Computed values

transition-state theory on RPBE with PBEsol's prefactor predicts that a single Hf adatom at a type-A step edge (square microfacet) of Rh(111) (remark: the same calculation in r2SCAN+rVV10 missed its lab check on barriers; the prefactor is assumed, and may be tenfold off) has a rate per path of descending the step by exchange (25 °C) of 7.1e+06 s⁻¹, a rate per path of descending the step by exchange (100 °C) of 8.7e+07 s⁻¹, a rate per path of descending the step by exchange (250 °C) of 1.5e+09 s⁻¹ and a rate per path of descending the step by exchange (400 °C) of 7.4e+09 s⁻¹.
transition-state theory on r2SCAN+rVV10 predicts that Bi/Cu(111) (single adatom, B step, triangular microfacet) (remark: this method missed its lab check on barriers; the prefactor is assumed, and may be tenfold off; only a scale, as the barrier is under 3 kT) has a rate per path of descending the step by exchange (25 °C) of 1.4e+11 s⁻¹, a rate per path of descending the step by exchange (100 °C) of 2.1e+11 s⁻¹, a rate per path of descending the step by exchange (250 °C) of 3.3e+11 s⁻¹ and a rate per path of descending the step by exchange (400 °C) of 4.2e+11 s⁻¹.
transition-state theory on RPBE with r2SCAN+rVV10's prefactor predicts that Sb/W(110), single adatom at a close-packed step (remark: the same calculation in r2SCAN+rVV10 missed its lab check on barriers; the prefactor is assumed, and may be tenfold off) has a rate per path of descending the step by exchange (25 °C) of 3e-15 s⁻¹, a rate per path of descending the step by exchange (100 °C) of 7.4e-10 s⁻¹, a rate per path of descending the step by exchange (250 °C) of 0.0010 s⁻¹ and a rate per path of descending the step by exchange (400 °C) of 2.6 s⁻¹.
transition-state theory on PBEsol with r2SCAN+rVV10's prefactor gives Ni/Ag(100), single adatom at a close-packed step (remark: the same calculation in r2SCAN+rVV10 missed its lab check on barriers; the adatom is metastable, as it's lower once it enters or rearranges the surface; functionals disagree on its spin; the prefactor is assumed, and may be tenfold off) a rate per path of descending the step by exchange (25 °C) of 2.3e+07 s⁻¹, a rate per path of descending the step by exchange (100 °C) of 2.6e+08 s⁻¹, a rate per path of descending the step by exchange (250 °C) of 4.1e+09 s⁻¹ and a rate per path of descending the step by exchange (400 °C) of 1.9e+10 s⁻¹.
transition-state theory on RPBE with r2SCAN+rVV10's prefactor gives a single Pd adatom at a type-A step edge (square microfacet) of Au(111) (remark: the same calculation in r2SCAN+rVV10 missed its lab check on barriers; the prefactor is assumed, and may be tenfold off; only a scale, as the barrier is under 3 kT) a rate per path of descending the step by exchange (400 °C) of 1.3e+11 s⁻¹.
transition-state theory on r2SCAN+rVV10 gives Cu/Pt(100), single adatom at a close-packed step (remark: this method missed its lab check on barriers; the program warned about an electronic state; the prefactor is assumed, and may be tenfold off) a rate per path of descending the step by exchange (25 °C) of 2e-07 s⁻¹, a rate per path of descending the step by exchange (100 °C) of 0.0015 s⁻¹, a rate per path of descending the step by exchange (250 °C) of 40 s⁻¹ and a rate per path of descending the step by exchange (400 °C) of 11000 s⁻¹.
transition-state theory on RPBE with PBEsol's prefactor predicts that a single Pt adatom at a type-A step edge (square microfacet) of Pd(111) (remark: the same calculation in r2SCAN+rVV10 missed its lab check on barriers; the adatom is metastable, as it's lower once it enters or rearranges the surface; the slab's magnetism may be an artefact; the prefactor is assumed, and may be tenfold off) has a rate per path of descending the step by exchange (25 °C) of 5e+08 s⁻¹, a rate per path of descending the step by exchange (100 °C) of 2.6e+09 s⁻¹, a rate per path of descending the step by exchange (250 °C) of 1.7e+10 s⁻¹ and a rate per path of descending the step by exchange (400 °C) of 4.7e+10 s⁻¹.
transition-state theory on r2SCAN+rVV10 with RPBE's prefactor gives a single Ir adatom at a B step (with a triangular microfacet) of fcc Co(111) (remark: this method missed its lab check on barriers; the adatom is metastable, as it's lower once it enters or rearranges the surface; the prefactor is assumed, and may be tenfold off; only a scale, as the barrier is under 3 kT) a rate per path of descending the step by exchange (25 °C) of 7e+11 s⁻¹, a rate per path of descending the step by exchange (100 °C) of 8.6e+11 s⁻¹, a rate per path of descending the step by exchange (250 °C) of 1.1e+12 s⁻¹ and a rate per path of descending the step by exchange (400 °C) of 1.2e+12 s⁻¹.
transition-state theory on PBEsol with r2SCAN+rVV10's prefactor gives a single Cr adatom at an A step (with a square microfacet) of Al(111) (remark: the same calculation in r2SCAN+rVV10 missed its lab check on barriers; the prefactor is assumed, and may be tenfold off; only a scale, as the barrier is under 3 kT) a rate per path of descending the step by exchange (25 °C) of 2.9e+11 s⁻¹, a rate per path of descending the step by exchange (100 °C) of 4.3e+11 s⁻¹, a rate per path of descending the step by exchange (250 °C) of 6.8e+11 s⁻¹ and a rate per path of descending the step by exchange (400 °C) of 8.7e+11 s⁻¹.
transition-state theory on PBEsol predicts that a single Sn adatom at a type-A step edge (square microfacet) of Ru(0001) (remark: the same calculation in r2SCAN+rVV10 missed its lab check on barriers; the prefactor is assumed, and may be tenfold off) has a rate per path of descending the step by exchange (25 °C) of 0.018 s⁻¹, a rate per path of descending the step by exchange (100 °C) of 11 s⁻¹, a rate per path of descending the step by exchange (250 °C) of 17000 s⁻¹ and a rate per path of descending the step by exchange (400 °C) of 1e+06 s⁻¹.
transition-state theory on r2SCAN+rVV10 gives a single Ru adatom at a type-A step edge (square microfacet) of Re(0001) (remark: this method missed its lab check on barriers; the prefactor is assumed, and may be tenfold off) a rate per path of descending the step by exchange (25 °C) of 0.12 s⁻¹, a rate per path of descending the step by exchange (100 °C) of 65 s⁻¹, a rate per path of descending the step by exchange (250 °C) of 82000 s⁻¹ and a rate per path of descending the step by exchange (400 °C) of 4.3e+06 s⁻¹.
transition-state theory on RPBE with r2SCAN+rVV10's prefactor predicts that an isolated osmium adatom at a B step on Os(0001) (remark: the same calculation in r2SCAN+rVV10 missed its lab check on barriers; the prefactor is assumed, and may be tenfold off) has a rate per path of descending the step by exchange (25 °C) of 0.00069 s⁻¹, a rate per path of descending the step by exchange (100 °C) of 1.0 s⁻¹, a rate per path of descending the step by exchange (250 °C) of 4100 s⁻¹ and a rate per path of descending the step by exchange (400 °C) of 410000 s⁻¹.
transition-state theory on r2SCAN+rVV10 with PBEsol's prefactor predicts that a single Co adatom at an A step (with a square microfacet) of Zr(0001) (remark: this method missed its lab check on barriers; functionals disagree on its spin; the slab's magnetism may be an artefact; the prefactor is assumed, and may be tenfold off) has a rate per path of descending the step by exchange (25 °C) of 4.1e+08 s⁻¹, a rate per path of descending the step by exchange (100 °C) of 2.5e+09 s⁻¹, a rate per path of descending the step by exchange (250 °C) of 2e+10 s⁻¹ and a rate per path of descending the step by exchange (400 °C) of 6.2e+10 s⁻¹.
transition-state theory on PBEsol with r2SCAN+rVV10's prefactor predicts that Rh/Ir(111) (single adatom, B step, triangular microfacet) (remark: the same calculation in r2SCAN+rVV10 missed its lab check on barriers; the prefactor is assumed, and may be tenfold off) has a rate per path of descending the step by exchange (25 °C) of 0.043 s⁻¹, a rate per path of descending the step by exchange (100 °C) of 24 s⁻¹, a rate per path of descending the step by exchange (250 °C) of 33000 s⁻¹ and a rate per path of descending the step by exchange (400 °C) of 1.8e+06 s⁻¹.
transition-state theory on PBEsol predicts that Pd/V(110), single adatom at a close-packed step (remark: the same calculation in r2SCAN+rVV10 missed its lab check on barriers; the prefactor is assumed, and may be tenfold off) has a rate per path of descending the step by exchange (25 °C) of 8800 s⁻¹, a rate per path of descending the step by exchange (100 °C) of 400000 s⁻¹, a rate per path of descending the step by exchange (250 °C) of 3.2e+07 s⁻¹ and a rate per path of descending the step by exchange (400 °C) of 3.6e+08 s⁻¹.